Simulation summary

Q: What does PET-MAD-S 1.6 (machine-learned potential) give for monoclinic Cu$_2$GeSTeSe (P2$_1$) (remark: without LO-TO splitting)?
A: The highest-frequency Γ mode without LO–TO splitting is 301 cm^-1.